Q: What does DFT (r2SCAN) give for the Ta–C complex (Ta(Hf)–C(O)) in hafnium zirconate (HfZrO4) (Pc) (polar orthorhombic polymorph, (001) planes occupied alternately by hafnium and zirconium, defect of net charge +3 at the oxygen position 2.04 to 2.13 Å from 2 Hf and 2.17 Å from 1 Zr) (remark: such values missed their lab check, which had only other elements)?
A: The initial-state ΔBE(Hf 4f) vs. defect-free crystal (single atom at r = 2.9 Å from defect center) is 0.10 eV, the initial-state ΔBE(Zr 3d) vs. defect-free crystal (single atom at r = 3.0 Å from defect center) is 0.56 eV, the initial-state ΔBE(Zr 3d) vs. defect-free crystal (single atom at r = 3.2 Å from defect center) is 0.63 eV and the initial-state ΔBE(Zr 3d) vs. defect-free crystal (single atom at r = 3.7 Å from defect center) is 0.63 eV.

Task: estimate the PBEsol ΔSCF on r²SCAN+rVV10 geometries result for a C atom (bonded to 3 H and F) of intact adsorbed CH3F on bare TiN(100) (coverage 0.86 per nm²) (remark: its lab check passed, but had no case like this; the hole is probably overscreened in this small cell).
Answer: C 1s core-level binding energy (CLBE, Fermi-level reference, aligned to one measured peak) 287.87 eV

Q: What does transition-state theory on ωB97M-V//r²SCAN+rVV10 give for the ligand transfer F* + SnCl4 → Cl* + SnFCl3, which hands Cl to a top Si atom (originally bonded to 3 O and 1 F) on SiO2(101) (α-cristobalite) with 4.9 F nm⁻² (1.63 nm² surface cell) (remark: r2SCAN+rVV10 missed its lab check on barriers)?
A: The base-10 logarithm of the forward rate per unoccupied site in s⁻¹, from the gas at 1 Torr, 150 °C is -14.4, the base-10 logarithm of the forward rate per unoccupied site in s⁻¹, from the gas at 1 Torr, 250 °C is -11.6, the base-10 logarithm of the forward rate per unoccupied site in s⁻¹, from the gas at 1 Torr, 350 °C is -9.6, the log10 k (k in s⁻¹) at 150 °C, starting from the adsorbed state is -7.1, the log10 k (k in s⁻¹) at 250 °C, starting from the adsorbed state is -3.6 and the log10 k (k in s⁻¹) at 350 °C, starting from the adsorbed state is -1.2.

Q: What does DD-PBE0 on HSE06 geometries give for the H–vacancy complex (H(i)–V(Al)) in θ-aluminum(III) oxide (C2/m) (charge 0, spin 1, on the Al site with 4 O at a mean 1.77 Å, about C1 symmetry, nucleus: O with 2 Al at 1.90 Å, with the most spin)?
A: The ¹⁷O Fermi contact term is -26.0 MHz, the anisotropic ¹⁷O hyperfine coupling constant b (A∥ = a + 2b) is -67.7 MHz, the electric quadrupole interaction constant eQV_zz/h of O-17 is -15.9 MHz and the site spin magnetisation (Voronoi-cell integration) is 0.924 electrons.